Simulation summary

A Br atom (bonded to Ti; one of 2 alike) of intact adsorbed TiBr4 on bare CoSi2(111) slab whose topmost trilayer is Si–Co–Si (adsorbed at an areal density of 0.91/nm²) was studied in r²SCAN+rVV10 (remark: partly dissociated, with a bond stretched by over 18%; at best metastable, as a reacted form is lower), where its bond distance R(Br–Ti) equals 2.36 Å and its height z (z = 0 at the top heavy atom of the adsorbate-free surface) equals 3.2 Å.
Within RPBE, pristine fcc Cu (uniaxial extension normal to (001), 0 K, transverse dimensions held constant, no shearing, minimal periodic cell forbids slip, + = tension) is found to have a normal traction at 32.25% strain of 20.5 GPa, a normal traction at 33% strain of 20.4 GPa, a normal traction at 36% strain of 20.2 GPa and a normal traction at 39% strain of 19.8 GPa.